At the PBEsol ΔSCF on r2SCAN+rVV10 geometries level, a surface Ru atom (bonded to H, O and 9 Ru, and to O of the adsorbate; 1.0 Å below the adsorbate-free surface's top heavy atom) beside the adsorbed product of the step H2O → OH* + H* (H2O dissociates at a bond to H) on Ru(0001) surface with a 1/4 ML p(2×2) oxygen adlayer in hcp hollow sites (surface coverage 0.99 nm⁻²) (remark: the product may have lower forms) shows a core-level Ru 3d5/2 binding energy (from the Fermi level, calibrated to one measured line) of 280.23 eV and a core-level Ru 3d5/2 binding-energy shift (relative to the substrate's own line) of 0.24 eV.